| compound | symmetry | case | theory | remark | calculated band-gap energy [eV] |
|---|---|---|---|---|---|
| NbRu2Al | Pm-3m | - | r2SCAN | - | 0.00 |
| Mn5Pt4Au | P4/mmm | - | PBEsol | not the ground state | 0.00 |
| Ca2CoOsO6 | I4/m | - | HSE06 | doubtful | 0.00 |
| ScAlO3 perovskite | Pnma | - | HSE06 | - | 6.54 |
| C18H10Cl2O2Te2 | P21/c | - | DSH | - | 2.56 |
| W2Mo2Se3Te5 | Cm | at 2 GPa | B3PW91 | - | 1.53 |
| TiCr5Ga2 | P-4m2 | [100] axis strained uniaxially by -1.5% | HSE06 | - | 0.00 |
| NaScBi2O6 | R3 | - | LDA | - | 0.70 |
| ordered SnS0.5Te0.5 | P4/mmm | with the lattice vectors of Pb2STe | r2SCAN | - | 0.00 |
| HfNbVTe6 | P3m1 | - | HSE06 | - | 0.00 |
| murdochite-type Mg6MnO8 | - | +1% strain along [001], no Poisson relaxation | PBE0-1/3 | - | 5.77 |
| TiNb3S4Se4 | P3m1 | pressurized to 6 GPa | vdW-DF-cx | - | 0.00 |
| AgI3 | R-3m | pressurized to 3 GPa | HSE06 | - | 0.68 |
| HgF2 | Pnma | - | HSE06 | - | 2.41 |
| CdBr2 | - | 2D sheet, with the lattice vectors of CdCl2 | HSE06@PBE | - | 4.42 |
| CI2Se4 | Pna21 | - | HISS | - | 2.72 |